## bare (110)-oriented tungsten surface, surface W atom (bonded to 10 W, and to N and Ti of the adsorbate; 0.1 Å above the adsorbate-free surface's top heavy atom) beside the adsorbed product of the step Ti(NMe2)3* → Ti(NMe2)2* + NMe2* (earlier: Ti(NMe2)4 dissociates at its bond to NMe2), coverage 0.88 per nm²
r2SCAN on r2SCAN+rVV10 geometries results
remark: the product may have lower forms
ground-state QTAIM charge of W: 0.22 e
Bader charge of W with the core hole (hole charge included): -0.38 e